Crystal  Symmetry  System  Functional  Density of states within about 0.2 eV of the Fermi level [states/eV per atom]
Ge1 Ni3 Pd1 Si3  Pm  at 4 GPa  PBE  0.324
Ge2 Pb1 Si1  P3m1  on the lattice of SnSiGe2  LDA  0.149
Ag3 Au1 Cu2 Sn2  Pm  +3% biaxial strain in the (010) plane  revPBE  0.264
Sn1 Ta2  P63/mmc  on the lattice of Ta2Ga  SCAN  0.655